r2SCAN with HSE06 band edges run on SrTiSiO5 (space group C2/c), interstitial H, in the growth that favours it most (remark: further charges may be stable) finished: formation energy with Fermi level in mid gap = -0.17 eV
r2SCAN+rVV10 with HSE06 band edges run on molybdenite (MoS2) (space group P6_3/mmc, No. 194), arsenic interstitial, in the growth that favours it most (remark: further charges may be stable) finished: formation energy with Fermi level in mid gap = 4.44 eV
r2SCAN with HSE06 band edges run on CaZnOS (space group P6_3mc, No. 186), calcium-on-zinc antisite defect, in the growth that favours it most finished: formation energy with Fermi level in mid gap = 1.42 eV
r2SCAN with HSE06 band edges run on Rb4Mg3H10 (space group Cmce, No. 64), substitutional cobalt impurity at the magnesium site, site 4a at 0 0 0, in equilibrium with the phases into which the crystal would decompose (remark: further charges may be stable) finished: formation energy with Fermi level in mid gap = -0.53 eV